First-principles data

PtNi$_4$Al$_5$ (P4/mmm, No. 123)
functional: DFT-PBE
volume: 12.6 Å3/atom